## Pt5NiAs (Pmmm), Pb substituting for As, 1 in 4
HSE results
remark: doubtful: it includes the strain energy of another functional's geometry
energy of substitution: 1.04 eV

## VTaC2 (P3), neutral C interstitial, 36-atom cell, from the pure elements
GGA-PBEsol results
defect formation energy: -0.43 eV

## NiTeO2 (R-3m), neutral Te-on-Ni antisite, 32-atom cell, from the pure elements
GGA-PBEsol results
remark: doubtful
defect formation energy: 0.34 eV

## K₇TaAs₄ (Pmn2₁), neutral point defect V_As (8-fold site), 24-atom supercell
TM results
net spin magnetization integrated over the cell: 1 μ_B
maximum local spin moment: 0.304 μ_B

## Ta₂WMn (Fm3̄m), point defect Cr_W, dopant: Cr, 25%
HSE results
density of states within about 0.4 eV of the Fermi energy: 0.618 states/eV per atom

## RhNi₃Se₈ (P3̄m1)
r2SCAN+rVV10 results
C33: 54.78 GPa
C44: 13.71 GPa
Poisson's ratio ν_H in the Hill approximation: 0.298

## Sn₃O₄ (P2₁/c), point defect Li_Sn (3-fold site), dopant: Li, 8.33%
r2SCAN+D3(BJ) results
lattice parameter a: 7.821 Å
b-axis lattice constant: 4.797 Å
c: 5.830 Å
average distance from the impurity site to the 3 nearest atoms: 1.860 Å
per-atom volume change ΔV/V_0: -3.863 %

## Mg₁₅AlPt₈ (Imm2)
r²SCAN results
density of states within about 0.4 eV of the Fermi energy: 0.306 states/eV per atom

## Hf5Si4 (P-31m), neutral Hf vacancy (8-fold site), 54-atom cell
HSE12s results
density of states within about 0.4 eV of the Fermi energy: 0.375 states/eV per atom

## MgZrRh (Pnma), (001) facet, 12.2 Å thick
HSE results
remark: doubtful: it includes the strain energy of another functional's geometry
surface energy per unit area: 1.91 J/m²

## Hf₄Pd (I4/mmm), (110) facet, 4.5 Å thick
BLYP results
density of states within about 0.2 eV of the Fermi energy: 1.067 states/eV per atom

## Pd₃Rh₄PtAg₄ (Cm)
GGA-PBEsol results
density of states within about 0.4 eV of the Fermi energy: 1.255 states/eV per atom
VRH shear modulus G: 73.41 GPa
Young's modulus (Voigt–Reuss–Hill average): 195.9 GPa
highest zone-center phonon frequency of the computed cell: 232.9 cm-1
E_mix (ref. RhPtAg and PdRhAg, both P2/m): -2.454 meV atom⁻¹
Poisson's ratio ν_H in the Hill approximation: 0.335

## MgCu₂GeSe₄ (I4̄2m), neutral point defect Cu_Mg, 32-atom supercell
HSE results
calculated max. energy gap near E_F: 1.044 eV
calculated gap between the highest occupied and lowest unoccupied levels: 0.000 eV

## CGeSi3 (Imm2)
r²SCAN results
density of states within about 0.4 eV of the Fermi energy: 0.055 states/eV per atom

## GaAl₄AsSb₄ (Imm2), (100) facet, 6.4 Å thick
HSEsol results
calculated direct band gap: 0.811 eV

## Sc₄AgZn (P4/mmm), (101) facet, 9.4 Å thick
PET-MAD-S 1.6 (machine-learned potential) results
surface energy per unit area: 1.58 J/m²

## Hf₃Mn₂Ag (P4/mmm), (110) facet, 8.8 Å thick
PET-OMat-S (machine-learned potential) results
surface energy per unit area: 1.79 J/m²

## ScCuSnS3 (Cmc21)
TM results
m_h* (harmonic average over directions): 1.274 m_e

## CsVCl₆ (F4̄3m), point defect Sn_V, 1 out of 4
HSE results
remark: doubtful: it includes the strain energy of another functional's geometry
energy of substitution: 2.53 eV

## AuAgBiSe₃ (P2₁/m)
PET-OMAD-S (machine-learned potential) results
E_f: -0.12 eV per atom

## Mg2HgZnS4 (P3m1), (11-20) surface, 4.0 Å film
HSE results
calculated direct band gap: 3.657 eV

## ScHf₂Zn₉, (100)-oriented film, ~8 Å thick, indexed on the ordered crystal's axes, outermost Zn replaced by Ga
HSE results
calculated energy gap: 0.00 eV

## Ag₂CdGeSe₃Te (Cm), (010) facet, 16.8 Å thick
r2SCAN+SOC results
remark: doubtful: it includes the strain energy of another functional's geometry
surface energy per unit area: 0.34 J/m²

## Ca3PbCu4As4F4 (I4mm)
LDA results
calculated energy gap: 0.00 eV